Calculated properties

Crystal  Space group  Case  Functional  Remark  Result
geikielite (MgTiO3)  -  Ge_O center, sublattice concentration 1/24  r²SCAN-L  doubtful: it includes the strain energy of another functional's geometry  substitutional energy 10.15 eV
Al1 Bi2 Ga1  R3m, no. 160  -  DFT-LDA  -  density of electronic states g(E) within roughly 0.4 eV on either side of the Fermi level 0.123 states/eV per atom
Na3 P2 Sb1 Sr3  P31m, no. 157  C_P center, sublattice concentration 1/6  r2SCAN meta-GGA  -  calculated maximum gap around the Fermi energy 0.768 eV; calculated HOMO-LUMO gap 0.000 eV
Ti3Se5  P-1  neutral Se vacancy (site 4 of 5), 32-atom cell, Ti-rich  r²SCAN+SOC  doubtful: it includes the strain energy of another functional's geometry  E_form 1.34 eV
Ag1 S2 Sb1  P4mm, no. 99  (100) facet, 8.2 Å thick  MACE-MPA-0 (machine-learned potential)  -  surface energy σ 0.16 J/m^2
Ge2 In1 K1 O6  C2/c, no. 15  (001) facet, 5.4 Å thick  DFT (PBEsol)  -  electron affinity χ 4.96 eV
Ni5 V1  Cmmm, no. 65  (100) facet, 3.5 Å thick  r2SCAN meta-GGA  -  average nearest-neighbor distance 2.339 Å; z_max − z_min of the slab's atomic positions 1.926 Å; minimum nearest-neighbour distance 2.321 Å
Bi1 S1 Sb1 Se1 Te1  Pm, no. 6  -  HSE06+D3  -  atomic volume 29.5 Å^3/atom
Co1 Cu2  P-6m2, no. 187  (11-20) facet, 7.4 Å thick  r²SCAN+rVV10  -  net spin moment 0.61 μB/atom
BaGeAs2O8  C2/m  neutral Ge-on-As antisite, 36-atom cell  HSE06 hybrid DFT  -  mean radial displacement of the defect's first coordination shell (positive outward) 0.077 Å; max. displacement of host atoms 0.170 Å
SrTiSn3  P63/mmc  (11-20) surface, 10.4 Å film  DFT (PBEsol)  -  calculated electronic band gap 0.00 eV
Pt2 Si3 Y3  Cmcm, no. 63  -  MACE-MPA-0 (machine-learned potential)  without LO-TO splitting  ω_max(Γ) 320 cm-1
Al5 Cu4 Ni1  P4/mmm, no. 123  (101) facet, 11.6 Å thick  r²SCAN+rVV10  -  surface energy σ 1.83 J/m^2
Sb1 Sc1  P6_3/mmc, no. 194  (11-20) facet, 8.2 Å thick  DFT (PBEsol)  -  vacuum work function 4.31 eV
Ge1 N2 Sr1  I-42d, no. 122  (110) facet, 6.0 Å thick  vdW-DF-cx  -  electron affinity χ 1.82 eV
MgHg4STe4  Cm  -  r2SCAN meta-GGA  -  a-axis length 7.862 Å; lattice constant b 4.565 Å; unit-cell parameter c 18.70 Å; theoretical density 6.840 g/cc; average nearest-neighbor distance 2.747 Å; mean separation ⟨d⟩ between tellurium and its 4 closest neighbors 2.818 Å
Mo1 Nb4 W5  P4/mmm, no. 123  Ta_Nb center (site 1 of 2), 12.5% Ta doping  r2SCAN meta-GGA  -  a-axis length 3.209 Å; unit-cell parameter c 16.11 Å; doped-site bond distance d_avg, averaged over the 8 nearest neighbours 2.792 Å; volume change per atom 0.011 %
chalcopyrite ZnSiAs2  -  Ir_Si center, sublattice concentration 1/8  BEEF-vdW  doubtful: it includes the strain energy of another functional's geometry  substitutional energy 1.35 eV
As1 Mn2  F-43m, no. 216  -  PBEsol+SOC  doubtful  net spin moment 0.33 μB/atom
Bi1 Cu1 O2  Immm, no. 71  S_O center, sublattice concentration 1/16  SevenNet-0 (machine-learned potential)  -  substitutional energy 2.11 eV
Ag1 In2 Na1 Te4  I-42m, no. 121  -  DFT (PBEsol)  -  elastic stiffness coefficient c44 9.25 GPa; VRH Poisson's ratio 0.383; polycrystalline longitudinal sound velocity 2.952 km s⁻¹; transverse elastic wave velocity in the polycrystal 1.287 km s⁻¹; Debye characteristic temperature from elastic data 132.5 K
cubic double perovskite Sr2AlNbO6  -  Ta_Nb center, sublattice concentration 1/4  r2SCAN meta-GGA  -  substitutional energy -0.75 eV
As4 Cd2 Ge1  Pnma, no. 62  In_Cd center, sublattice concentration 1/8  HSE06 hybrid DFT  doubtful  substitutional energy 0.70 eV
Rh6 Sb1 Sn1  Fm-3m, no. 225  -  HSE06 hybrid DFT  -  density of electronic states g(E) within roughly 0.4 eV on either side of the Fermi level 0.523 states/eV per atom